First-principles data

## clean (100) surface of germanium with p(2×2) ordering of buckled dimers, reacted GaEt3 (split into C4H10Ga (on Ge) and C2H5 (on Ge)), areal coverage of 0.78 per square nanometer
r2SCAN on r2SCAN+rVV10 geometries results
remark: other products may be lower
shift of the vacuum level by the adsorbate (relative to the adsorbate-free surface): -0.40 eV

## α-cristobalite SiO2(101) with 2.4 OSiMe3 and 2.4 OH per nm², reacted atomic H (turned into CH4 (with CH3 from the slab, with no bond to the surface)), coverage 0.61 per nm²
r2SCAN on r2SCAN+rVV10 geometries results
remark: one of several forms of this termination; other products may be lower
shift of the vacuum level by the adsorbate (relative to the adsorbate-free surface): -0.03 eV